Computed values

Task: estimate the ωB97M-V//r²SCAN+rVV10 result for Si2H6 adsorbed on α-quartz SiO2(0001) with 9.7 geminal silanols per nm² (coverage 0.70 per nm², intact) (remark: the same calculation in r2SCAN+rVV10 missed its lab check).
Answer: adsorption energy, negative when adsorption is favourable -0.36 eV